Computed values

RhPdZnGa, thin film exposing the (110) face, thickness: approx. 8 Å by rev-vdW-DF2 (remark: doubtful) => density of states N(E) averaged over approximately E_F ± 0.2 eV 0.379 states/eV per atom
monoclinic NiAuZn3(010) [P2_1/m], 7.3 Å thin film by PBEsol => E_vac − E_F 4.57 eV